Simulation summary

Within PBEsol0, Si2N2O (Cmc2_1) is found to have a computed energy gap of 7.25 eV.

CuSiP2 (I-42d) was studied in PET-MAD-S 1.6 (machine-learned potential), where its elastic modulus C44 equals 32.05 GPa, its Poisson's ratio (Hill) equals 0.372, its isotropic aggregate V_P equals 5.951 km s⁻¹, its speed of sound (shear waves, polycrystal) equals 2.690 km s⁻¹ and its θ_D^el equals 346.7 K.

NbNi6Ge6 (P6/mmm) was studied in DFT-PBEsol, where its density ρ equals 8.778 g/cm³, its mean nearest-neighbor separation equals 2.440 Å, its a equals 4.992 Å, its c-axis length equals 7.720 Å and its average distance from the Nb site to its 20 nearest neighbors equals 3.017 Å.

Within DFT-PBEsol, palmierite-type Sr3V2O8 (-1.5% uniaxial strain along [1-100]) is found to have a computed energy gap of 3.62 eV. Experiment gives unstrained Sr3V2O8 (rhombohedral, R-3m) an optical gap of 3.85 eV (fundamental absorption boundary, optical absorption).

Within DFT-r2SCAN, LaInS2 (R-3m) is found to have a computed direct band gap of 2.316 eV.

CsNbN2 (Fd-3m) was studied in DFT (LDA), where its median optical transition energy equals 3.473 eV.

Within DFT-r2SCAN, La2Sc4As2S (Cm) (-2.4% biaxial strain in the (001) plane) is found to have a computed energy gap of 0.00 eV.

Within PBEsol+DMFT, NbMo3S7Se (P3m1) is found to have a long-time d-shell moment in the paramagnet (maximum over sites) of 0.223 Bohr magnetons, a maximum short-time (τ = 0) d-shell moment of 1.742 Bohr magnetons and a quasiparticle mass renormalization of 1.129.